DFT results

| compound | symmetry | functional | computed Eg [eV] |
|---|---|---|---|
| B7N5P2 | No. 119 | GFN1-xTB (tight binding) | 2.61 |